Task: estimate the HSE06 result for Li$_3$Mg$_5$PbBi$_3$ (R3m).
Answer: theoretical bandgap 0.6 eV

Task: estimate the r2SCAN result for the (041) surface of Mg2MnPd5 (Pbam).
Answer: adsorption energy of intact H$_2$S (r²SCAN) -0.43 eV

Task: estimate the r2SCAN result for Mo2OsB2 (P4/mbm).
Answer: G-modulus 145 GPa and Young modulus 380 GPa

Task: estimate the r²SCAN+rVV10 result for MnNiP$_2$ (Pmc2$_1$).
Answer: E$_f$ -0.5 eV/atom